DFT results

At the r2SCAN+rVV10 level, the Te(Br) defect in KIBr₂ [R-3m, rhombohedral] (1 in every 14 substituted) shows a total spin magnetic moment of the cell of 1 Bohr magnetons and a maximum local spin moment of 0.420 Bohr magnetons. According to BEEF-vdW, the Ti(Co)[0] defect in CoCrTi₂ [Fm-3m, cubic] (calculated in a cell of 32 atoms) has a total spin magnetic moment of the cell of 0.008 Bohr magnetons and a maximum local spin moment of 0.001 Bohr magnetons.